Computed values

solid Ti(iPr-amd)2Cl2, molecular crystal, space group P21/c, 8 formula units per primitive cell, hypothetical packing copied from the Zr analogue; PBE0-D4//rev-vdW-DF2 (remark: the same calculation in rev-vdW-DF2 missed its lab check on differences between like compounds; the crystal wasn't fully relaxed); static sublimation energy without vibrational contributions: 112.0 kJ/mol; heat of sublimation at 298 K (approximated as static energy − 2RT): 107.1 kJ/mol; D4 term of the sublimation energy excluding zero-point and thermal effects: 125.2 kJ/mol